Computed values

Within PBEsol ΔSCF on r²SCAN+rVV10 geometries, a V atom (in C6H14O3V; bonded to 3 O, and to Si of the surface) of the adsorbed product of the step Si-H* + VO(OiPr)3 → Si-VO(OiPr)2* + iPrOH on Si(100)-(2×1) with two H atoms per dimer, one at each end (coverage 0.85 × 10¹⁴ cm⁻²) (remark: its lab check passed, but had no case like this; its calibration, in a metal, may not carry over; the product may have lower forms; less sure, as electrons probably drifted into a level that the hole pulls down; less sure for a transition metal in a compound) is found to have a core-level V 2p3/2 binding energy (from the vacuum level of the adsorbate-free surface, calibrated to one measured line) of 519.87 eV.